First-principles data

rev-vdW-DF2 predicts that an ordered monolayer of the aminosilane C8H21NSi (O-H* + R-SiMe2(NMe2) → O-SiMe2R* + HNMe2, R = butyl) on hydroxylated (0001) surface of α-quartz SiO2 (geminal silanols, 9.7 OH/nm²) (molecular coverage 3.25 nm⁻², 2 per periodic cell) (remark: this kind of calculation missed its lab check; such changes were mostly too negative) has a coating-induced work function change Δφ from the vacuum level shift under flat-band conditions of -1.19 eV.

optB88-vdW on rev-vdW-DF2 geometries gives an ordered monolayer of the sulfonic acid C4H10O3S (R-SO3H → RSO3* + H*, R = butyl, H* on a surface anion) on pristine anatase TiO2(101) (molecular coverage 2.58 nm⁻², 1 per periodic cell) (remark: this kind of calculation missed its lab check; such changes were mostly too negative) a coating-induced work function change Δφ from the vacuum level shift under flat-band conditions of -0.18 eV.

rev-vdW-DF2 predicts that an ordered monolayer of the amine C12H27N (R-NH2 → RNH2*, R = dodecyl) on bare monoclinic HfO2(001) substrate (molecular coverage 2.53 nm⁻², 2 per periodic cell) (remark: this kind of calculation missed its lab check; such changes were mostly too negative; includes a rearrangement of the surface) has a coating-induced work function change Δφ from the vacuum level shift under flat-band conditions of -1.62 eV.

optB88-vdW on rev-vdW-DF2 geometries gives an ordered monolayer of the thiol C11H24OS (R-SH → RS* + ½ H2, R = 11-hydroxyundecyl) on bare (111)-oriented copper surface (molecular coverage 5.21 nm⁻², 2 per periodic cell) (remark: this kind of calculation missed its lab check; without the metal adatoms that real thiolates bind; such changes were mostly too negative; noisy by about 0.05 eV) an overlayer-induced change in work function ΔW of -0.12 eV.

BEEF-vdW on rev-vdW-DF2 geometries predicts that an ordered monolayer of the silanetriol C18H40O3Si (O-H* + R-Si(OH)3 → O-Si(OH)2R* + H2O, R = octadecyl) on 4H-SiC(0001), with one OH on each top Si atom (molecular coverage 3.49 nm⁻², 2 per periodic cell) (remark: this kind of calculation missed its lab check; on the hexagonally stacked one of this polytype's two terraces; such changes were mostly too negative; the silanes aren't cross-linked; a proton has passed between the heads, so the equation gives their average form) has a coating-induced work function change Δφ from the vacuum level shift under flat-band conditions of 0.59 eV.

rev-vdW-DF2 gives an ordered monolayer of the phosphonic acid C8H19O3P (R-PO(OH)2 → RPO3* + H2, R = octyl) on bare (110)-oriented molybdenum surface (molecular coverage 4.09 nm⁻², 2 per periodic cell) (remark: this kind of calculation missed its lab check; such changes were mostly too negative) an overlayer-induced change in work function ΔW of -1.33 eV.

optB88-vdW on rev-vdW-DF2 geometries gives an ordered monolayer of the carboxylic acid C3H6O2 (R-COOH → RCOO* + H*, R = ethyl, H* on a surface anion) on bare monoclinic ZrO2(-111) (4.51 molecules per nm², 2 per cell) (remark: this kind of calculation missed its lab check; such changes were mostly too negative) a coating-induced work function change Δφ from the vacuum level shift under flat-band conditions of -0.90 eV.

optB88-vdW on rev-vdW-DF2 geometries gives an ordered monolayer of the carboxylic acid C7H6O2 (R-COOH → RCOO* + H*, R = phenyl, H* on a surface anion) on adsorbate-free α-Al2O3(0001) (molecular coverage 3.41 nm⁻², 2 per periodic cell) (remark: this kind of calculation missed its lab check; such changes were mostly too negative) a coating-induced work function change Δφ from the vacuum level shift under flat-band conditions of -1.27 eV.

optB88-vdW on rev-vdW-DF2 geometries predicts that an ordered monolayer of the phosphonic acid C10H6F17O3P (R-PO(OH)2 → RPO3H* + ½ H2, R = 1H,1H,2H,2H-perfluorodecyl) on bare (110)-oriented tantalum surface (molecular coverage 2.61 nm⁻², 1 per periodic cell) (remark: this kind of calculation missed its lab check; such changes were mostly too negative; noisy by about 0.05 eV) has an overlayer-induced change in work function ΔW of -0.96 eV.

r²SCAN+rVV10 on rev-vdW-DF2 geometries predicts that an ordered monolayer of the phosphonic acid C12H24F3O3P (R-PO(OH)2 → RPO3H* + ½ H2, R = 12,12,12-trifluorododecyl) on bare (110)-oriented tungsten surface (molecular coverage 3.54 nm⁻², 1 per periodic cell) (remark: this kind of calculation missed its lab check; such changes were mostly too negative) has an overlayer-induced change in work function ΔW of -1.51 eV.

optB88-vdW on rev-vdW-DF2 geometries predicts that an ordered monolayer of the carboxylic acid C5H10O2 (R-COOH → RCOO* + ½ H2, R = butyl) on bare (0001)-oriented ruthenium surface (molecular coverage 3.97 nm⁻², 1 per periodic cell) (remark: this kind of calculation missed its lab check; such changes were mostly too negative; noisy by about 0.05 eV) has an overlayer-induced change in work function ΔW of -1.59 eV.

optB88-vdW on rev-vdW-DF2 geometries predicts that an ordered monolayer of the silanetriol C8H20O3Si (O-H* + R-Si(OH)3 → O-Si(OH)2R* + H2O, R = octyl) on (0001)-oriented β-Si3N4 functionalized with OH (6.0 nm⁻²) and NH (6.0 nm⁻²) (molecular coverage 2 nm⁻², 1 per periodic cell) (remark: this kind of calculation missed its lab check; such changes were mostly too negative; the silanes aren't cross-linked) has a coating-induced work function change Δφ from the vacuum level shift under flat-band conditions of -0.81 eV.